First-principles data

[MACE-MPA-0 (machine-learned potential)] trigonal TiSnSi2O8 in P3, no. 143, P3 ordered phase, 100% dissimilar pairs: ΔE relative to the P3 ordered structure (25% unlike pairs) = -11.24 meV/atom